| Crystal | Symmetry | Functional | Bulk modulus K [GPa] |
|---|---|---|---|
| rhombohedral SnGe$_{3}$Si$_{2}$N$_{8}$ | R3m | DFT (PBEsol) | 242 |
| tetragonal ordered CuS$_{0.5}$Te$_{0.5}$ | P-4m2 | DFT (PBEsol) | 82 |
| Ag2MgSnS3Se | Cm | PET-OMAD-S+D3(BJ) (machine-learned potential) | 61 |
| tetragonal HgCd$_{2}$S$_{2}$Te | I-4m2 | DFT (PBEsol) | 53 |
| tetragonal Zn$_{2}$BeCaO$_{4}$ | I-42m | PBE0 | 108 |
| CsAcO2 | P63/mmc | DFT (PBEsol) | 64 |
| MgLa2GaN | P4/mmm | DFT (PBEsol) | 75 |
| tetragonal Sn$_{2}$Ca$_{2}$SiP | P4mm | DFT (PBEsol) | 43 |
| cubic ordered Ba$_{0.25}$Ca$_{0.75}$Se | Pm-3m | DFT (PBEsol) | 48 |
| orthorhombic AlIn$_{2}$BAs$_{4}$ | Amm2 | DFT (PBEsol) | 69 |
| tetragonal HgPdTi$_{4}$ | P4/mmm | HSE06 hybrid DFT | 140 |
| LaNiBi | P63/mmc | r2SCAN meta-GGA | 78 |
| Ta2TiC3 | I4/mmm | PET-OMAD-S (machine-learned potential) | 291 |
| cubic TaBaO$_{3}$ | Pm-3m | DFT (PBEsol) | 197 |
| rhombohedral AlIn$_{4}$PSb$_{4}$ | R3m | PET-OMat-S (machine-learned potential) | 42 |
| hexagonal SnAu$_{4}$Y | P6/mmm | PET-OMat-S (machine-learned potential) | 87 |